r2SCAN+rVV10 predicts that MgHg2Te2S (Cmc2_1, No. 36) has a magnetic moment per atom of 0.00 μB per atom.
r2SCAN+U gives the (310) surface of nickel orthotitanate (Ni2TiO4) (Fd-3m, No. 227) a surface energy of 1.85 J/m².
r²SCAN predicts that the (101) surface of NdRh3Si2 (Imma, No. 74) has a r²SCAN adsorption energy of H of -0.77 eV, a r²SCAN adsorption energy of S of -2.027 eV and a r2SCAN adsorption energy of H relative to that of S of 1.26 eV.
r²SCAN gives the (100) surface of ε1-copper germanide (Pmmn, No. 59) a WF of 4.83 eV. When Cu3Ge (Pmmn) is measured, the work function is 4.47 eV (epitaxial film on sapphire, average value, Kelvin probe force microscopy).
r²SCAN predicts that the (011) surface of BiMg4Al3Cr4S16 (P2/m) has a surface energy of 1.00 J/m².
r²SCAN gives the (221) surface of LaPt3 (Pm-3m, No. 221) a surface energy of 0.99 J/m².
r²SCAN predicts that Mn2Fe3Co6Ge (Immm) has a compression modulus of 209 GPa.
r²SCAN gives the (120) surface of Ta3P (P4_2/n, No. 86) a WF of 4.06 eV.
r²SCAN predicts that TlIn3Se4 (I422, No. 97) has a ΔH_f of -0.62 eV/atom.
r²SCAN predicts that La2Al2Ge (Cmcm) has a ΔH_f of -0.73 eV/atom.
r2SCAN+rVV10 gives SbS (P2_1/c, No. 14) a ΔH_f of -0.22 eV/atom.
r2SCAN0 predicts that Ba24CrSi7O40 (I-4m2, No. 119) has a density of 5.83 g/cc and an energy above the lowest-energy combination of other phases of 1 meV atom⁻¹.
r2SCAN+rVV10 gives cubic Laves phase CaRh2 a density of 7.82 g/cc, an energy above the lowest-energy combination of other phases of 6 meV atom⁻¹, an E_coh per atom of 5.02 eV/atom and a Fermi-level density of states of 0.84 per eV per atom.
r²SCAN gives Y3NiZn3Ge2 (P-62m, No. 189) a density of 6.51 g/cc, an energy above the lowest-energy combination of other phases of -14 meV atom⁻¹, an E_coh per atom of 3.95 eV/atom and a Fermi-level density of states of 0.36 per eV per atom.
r²SCAN gives the (111) surface of Mg3TiNi2 (Fd-3m, No. 227) a DFT-r2SCAN H2O adsorption energy of -0.95 eV, a DFT-r2SCAN NH3 adsorption energy of -1.19 eV and a ΔE_ad(H2O) − ΔE_ad(NH3) from DFT with r²SCAN of 0.233 eV.
HSE06 gives Ca8Mn15CoSb16 (Cm) a calculated VBM–CBM gap of 0.50 eV.